Computed values

BiRuTi2O6 (R3, rhombohedral) | PBEsol | E_form: -2.00 eV atom⁻¹
InGa4As5 (Imm2, orthorhombic), +2% biaxial strain in the (001) plane, other dimensions held | AM05 | calculated Eg: 0.00 eV [expt.: Ga0.8In0.2As (alloy, F-43m): band gap = 1.13 eV (film, 300 K, direct; epitaxial single crystal on (100) GaAs, n = 1e17-1e18 cm-3, electroreflectance)]
ZrGe3O8 (Cmmm, orthorhombic) | MACE-MPA-0 (machine-learned potential) | volume: 10.6 Å3/atom
TaSiC2 (P63mc, hexagonal) | SevenNet-l3i5 (machine-learned potential) | lowest zone-center optical phonon frequency (negative if imaginary): 59.08 cm-1